{"formula": "BiSb3SeTe5", "sg": "Cm, #8", "case": "P dopant on a Se site, 1 in every 4 substituted", "xc": "PBE+D3(BJ)", "calculated highest occupied to lowest unoccupied eigenvalue gap [eV]": 0.000}
{"formula": "Sc2Se2Te", "sg": "R3m, #160", "case": "ε_biaxial = -1%, strain plane (0001)", "xc": "revPBE", "calculated highest occupied to lowest unoccupied eigenvalue gap [eV]": 0.031}
{"formula": "Ga3AlN4", "sg": "Cmmm", "case": "C substituting for N (next to 1 Al and 5 Ga), 12.5% C", "xc": "DFT-PBE", "remark": "doubtful: the moment doesn't fit the electron count, so bands are partly filled on this k-mesh", "calculated highest occupied to lowest unoccupied eigenvalue gap [eV]": 0.000}
{"formula": "NbO2 (niobium dioxide)", "sg": "I41/a, #88", "case": "neutral vacant O site (site 2 of 2), 24 atoms/cell", "xc": "DFT-PBEsol", "calculated highest occupied to lowest unoccupied eigenvalue gap [eV]": 0.000}
{"formula": "InGa3Al2As6", "sg": "P3m1, #156", "case": "Ge dopant on a Ga site (site 1 of 3), 1 in every 12 substituted", "xc": "DFT-PBE", "calculated highest occupied to lowest unoccupied eigenvalue gap [eV]": 0.000}
{"formula": "GeSi3", "sg": "P-4m2", "case": "Co substituting for Si (next to 4 Si), 1 in 24", "xc": "DFT-HSE06", "calculated highest occupied to lowest unoccupied eigenvalue gap [eV]": 0.000}
{"formula": "MoSTe", "sg": "P-3m1, #164", "case": "neutral Te self-interstitial, 36 atoms/cell", "xc": "DFT (LDA)", "calculated highest occupied to lowest unoccupied eigenvalue gap [eV]": 0.000}
{"formula": "Al2PAs", "sg": "R3m, #160", "case": "neutral Al-on-As antisite defect, biaxially strained by +1.2% in the (0001) plane ({111} in cubic notation), cell of 28 atoms", "xc": "PBEsol0", "calculated highest occupied to lowest unoccupied eigenvalue gap [eV]": 1.222, "net spin magnetisation per cell [μ_B]": 2, "max. atomic spin moment ms [μ_B]": 0.168}